r2SCAN gives Li3Ti4O9 [Amm2, no. 38] a formation energy of -3.01 eV/atom. HSE06 gives BeAlAsTe [Pmn21, no. 31] a calculated band gap of 2.42 eV. r2SCAN gives MgFeH4 [Cmcm, no. 63] a density of 3.32 g/cm³, an energy above competing phases of 141 meV/atom and a cohesive energy of 2.72 eV/atom. r2SCAN predicts that OsIrCu2Zn4 [Amm2, no. 38] has a bulk modulus of 179 GPa. HSEsol predicts that K2Na2BeP2 [R-3m, no. 166] has a calculated least direct gap of 1.59 eV, a density of 1.69 g/cm³ and an energy above competing phases of 34 meV/atom. PBE predicts that MgVO3 [P-1] (no spin) has a bulk modulus of 143 GPa. HSE06 predicts that Ba3Er2O6 [R-3c] (remark: 4f levels left out) has a calculated band gap of 4.99 eV. PBE gives SrSiB2O6 [Ama2, no. 40] a density of 3.48 g/cm³, an energy above competing phases of 91 meV/atom and a cohesive energy of 6.40 eV/atom. r²SCAN+U gives Li2MnSnO4 [P2/c] a volume of 10.4 Å³/atom. PBE gives Na6PdAu2 [Immm] a volume of 25.1 Å³/atom. r2SCAN predicts that Li4CoFeO6 [Cm, no. 8] has a density of 3.11 g/cm³, an energy above competing phases of 138 meV/atom and a cohesive energy of 4.44 eV/atom. PBE predicts that LiSc3Mg3Si2 [P-62m, no. 189] has a density of 2.57 g/cm³, a cohesive energy of 3.42 eV/atom and a states at Fermi level of 0.60 per eV per atom.